Simulation summary

pristine am-Al2O3 surface, surface Al atom (bonded to 3 O, and to Cl of the adsorbate; 0.1 Å below the adsorbate-free surface's top heavy atom) beside reacted SiMe3Cl (split into C3H9Si (on O) and Cl (on Al)), at a coverage of 0.90/nm²
functional: HSE06 ΔSCF on r2SCAN+rVV10 geometries
remark: its lab check passed, but had no case like this; one small patch, and a learned potential made the glass; other products may be lower
XPS chemical shift of Al 2p3/2 from the substrate component: 0.03 eV